| crystal | symmetry | system | theory | remark | result |
|---|---|---|---|---|---|
| copper (110) (clean starting surface, added bromine coverage 2.8 nm⁻²) | - | recoil ejection of Br from the surface, kick along the outward normal to the Br atom, which has 2 Br-Cu bonds to the surface and is outermost, 0.72 nm² cell at 0 K | PBEsol on r2SCAN geometries | the same calculation in r2SCAN missed its lab check on differences between elements' cohesive energies | frozen-atom removal energy (to take neutral Br far away with every atom frozen) 3.54 eV |
| interstitial O near the Ge(001)/GeO<sub>2</sub> interface | - | 0.6 Å into the amorphous GeO2 from interface 1, bonded to 2 Ge at charge 0, bonded to 2 Ge at charge -2 | r²SCAN | one site in one model; shallow levels aren't counted; the defect moves or rebonds away from this site | stable charge across the gap of Ge 0.00 e |
| a 3-atom Re cluster on monolayer 1T-SnS2 | - | lowest form found, including any reaction with the surface | r2SCAN+rVV10 | it reacts with the surface, and a lower structure may well be missing | shortest Re-Re distance within the cluster 2.54 Å; shortest distance to a surface S atom 2.30 Å; net Bader charge on the cluster 1.60 e; net Hirshfeld spin moment on the cluster 0.4 μB; adhesion energy against the free cluster frozen in this shape (positive if bound) 13.98 eV |
| cubic ZnTe | F-43m | As replacing Zn, charge +1 | GGA-PBEsol | from a small supercell, whose images affect the defect strongly | on-site force constant of As (in any direction) 6.4 eV/Å² |
| O<sub>2</sub> adsorbed on Ru(0001) with an Cl precoverage of 5.9 nm⁻² | - | 1.02 nm² cell | rev-vdW-DF2 | this method missed its lab check on clean surfaces | adsorption energy (negative if bound) -1.80 eV |
| β-Si<sub>3</sub>N<sub>4</sub>(0001) with NH<sub>2</sub> and NH coverages of 6.0 and 6.0 nm⁻² | - | band of the antisymmetric Si-N stretch of NH bonded to two Si (one mode per cell) at the reacting site after the step N-H* + SiCl4 → N-SiCl3* + HCl, 1.5 nm² cell | rev-vdW-DF2 | not checked against measurements; the product may have lower forms | infrared intensity (per cell, field normal to the surface) 100 km/mol |
| cubic Mo<sub>3</sub>Si | Pm-3n | Ta replacing Mo, rich limits set by the pure elements or spontaneous vacancies, ignoring other compounds | optB86b-vdW on r2SCAN geometries | not checked against measurements | solution energy (Mo-rich, Ta from bulk Ta) -0.20 eV; solution energy (Si-rich, Ta from bulk Ta) -0.61 eV |
| adsorbate-free Mo (110) facet | - | Co atom (in C11H10Co2O5; bonded to 4 C and Co, and to 2 Mo of the surface) of the adsorbed product of the step CCTBA → CO* + C11H10Co2O5* (CCTBA dissociates at its Co-C bond), coverage 0.89 per nm² | r2SCAN on r2SCAN+rVV10 geometries | the product may have lower forms | Bader charge of Co (ground state) 0.35 e; Bader charge of Co (with the core hole, counting its charge) 0.24 e; adsorbate's gain of Bader electrons with the core hole (which overstates the charge transfer) 0.97 |